Calculated properties

According to PBEsol ΔSCF on r2SCAN+rVV10 geometries, a Ga atom (bonded to 3 C, and to F of the surface) of intact adsorbed GaMe3 on F-covered AlN(0001) (3 F per 4 topmost Al) (coverage 1.00 per nm²) (remark: not checked against measurements; the slab has an unscreened polarization field; at best metastable, as a reacted form is lower; a bond of the surface opens) has a Ga 2p3/2 BE shift vs. Ga with 3 C neighbors in gaseous Me3Ga of 0.53 eV.

At the r2SCAN ΔSCF on r2SCAN+rVV10 geometries level, a surface Ga atom (bonded to H and 3 O; level with the adsorbate-free surface's top heavy atom) beside reacted SiH(NMe2)3 (split into C4H12N2Si (on Ga and O), H (on Ga) and C2H6N (on Ga)) on bare β-Ga2O3(010) (coverage 0.73 per nm²) (remark: its lab check passed, but had no case like this; the surface is metastable, as it has a lower form; other products may be lower) shows a binding energy offset of the gallium 2p3/2 photoemission peak from the substrate's own peak of -0.94 eV, an initial-state Ga 2p3/2 chemical shift referenced to the substrate signal of -0.72 eV and a ΔBE_final(Ga 2p3/2) vs. substrate peak of -0.22 eV.